{"formula": "ScPd3 (111) covered by YPd3 (111)", "xc": "r2SCAN+rVV10", "work of separation [J/m^2]": 3.71, "shortest interatomic distance across the interface [Å]": 2.81, "contact potential [eV]": -0.381}